Calculated properties

r2SCAN run on zinc(II) oxide, Ge replacing Zn (GeZn), defect charge of +2 finished: Ge-O bond length (4 nearest O atoms) = 1.80 Å, stretching force constant between germanium and each of its 4 nearest oxygen atoms = 17.9 eV/Å²